## AlZrAu2 (P4/mmm)
MS1 results
energy of formation: -0.67 eV per atom

## LiRu3Si2 (P4/mmm)
HSE06 hybrid DFT results
remark: doubtful: it includes the strain energy of another functional's geometry
energy of formation: -0.47 eV per atom

## AlIn6P7 (I-4m2)
AM05 results
remark: doubtful: it includes the strain energy of another functional's geometry
energy of formation: -0.25 eV per atom

## LuSb2O4Cl (P4/mmm)
r²SCAN+D3(BJ)-ATM results
energy of formation: -2.24 eV per atom

## ordered PbS0.5Se0.25Te0.25 (R3m)
DFT-LDA results
remark: doubtful: it includes the strain energy of another functional's geometry
energy of formation: -0.53 eV per atom

## Cu6PtIrRh4 (Cm)
r²SCAN+SOC results
energy of formation: 0.06 eV per atom

## MgLi2Br4 (Cmmm)
DFT (PBEsol) results
energy of formation: -1.67 eV per atom

## In2B4As3Sb3 (P3m1)
DFT (PBEsol) results
energy of formation: 0.29 eV per atom

## ordered CsSnBr1.5ClI0.5 (Amm2)
HSE06 hybrid DFT results
energy of formation: -1.36 eV per atom

## MgCd2HgSSe3 (Pm)
LAK results
energy of formation: -0.80 eV per atom

## GeO2 (I-4)
vdW-DF2 results
energy of formation: -1.64 eV per atom
experiment: GeO2 (hexagonal, P3121): formation enthalpy = -132.58 kcal/mol (298 K, fluorine bomb calorimetry)

## CuAlSiSe4 (I-4)
HSE06 hybrid DFT results
energy of formation: -0.67 eV per atom

## HfTi4ZrN6 (P4/mmm)
HSE06 hybrid DFT results
remark: doubtful: it includes the strain energy of another functional's geometry
energy of formation: -1.78 eV per atom

## Pt2BaAs (I-42d)
DFT-LDA results
energy of formation: -0.59 eV per atom

## Bi4As2SeS3 (Cm)
DFT (PBEsol) results
energy of formation: -0.24 eV per atom

## YZn3As3 (P63/mmc)
r2SCAN meta-GGA results
energy of formation: -0.69 eV per atom

## Sr2Ir3Au (R-3m)
vdW-DF-cx results
energy of formation: -0.33 eV per atom

## In2AgNaS4 (I-4)
PBEsol+D3 results
energy of formation: -0.74 eV per atom

## IrLaH6 (R-3m)
DFT (PBEsol) results
energy of formation: -0.57 eV per atom

## Ti2ZrScP2 (I4mm)
DFT (PBEsol) results
energy of formation: -1.25 eV per atom

## Li2Sr2BrCl5 (P1)
MACE-MPA-0 (machine-learned potential) results
energy of formation: -2.25 eV per atom

## SnAu2Sb (R3m)
r²SCAN+SOC results
remark: doubtful: it includes the strain energy of another functional's geometry
energy of formation: 0.00 eV per atom

## Ru3MoTi4 (P4/mmm)
HSE06 hybrid DFT results
remark: doubtful: it includes the strain energy of another functional's geometry
energy of formation: -0.75 eV per atom

## ordered Cd0.25Zn0.75Se0.75Te0.25 (P3m1)
BEEF-vdW results
energy of formation: -0.58 eV per atom